compound; system; method; remark; O 1s XPS binding energy shift (initial-state approximation) referenced to the mean of all O sites in the defect-free film [eV]; change in the atom's initial-state O 1s binding energy on introducing the defect [eV]
amorphous InGaZnO4 (cooled at 3 K/ps); "O atom (bonded to 1 In, 1 Ga and 1 Zn; to 2 In, 1 Ga and 1 Zn without the defect; 3.17 Å from the defect) at interstitial H (charge +1; as a hydroxyl; nearest metals Zn at 2.4 Å, In at 2.6 Å, In at 2.7 Å, Zn at 2.9 Å and Zn at 3.0 Å)"; r2SCAN; "not checked against measurements; a learned potential made the glass; without the cell's charged background, about 0.2 eV higher per unit of positive charge; with the core hole its sign may differ"; -0.26; -0.46
a-In–Ga–Zn–O with cation ratio In:Ga:Zn = 2:2:1; "O atom (bonded to 2 In and 1 Zn; 3.61 Å from the defect) at interstitial H (charge +1; as a hydroxyl; nearest metals Ga at 2.4 Å, In at 2.5 Å, Ga at 2.5 Å, Zn at 2.6 Å and Ga at 2.9 Å)"; r2SCAN; "not checked against measurements; a learned potential made the glass; without the cell's charged background, about 0.2 eV higher per unit of positive charge; with the core hole its sign may differ"; -0.32; 0.02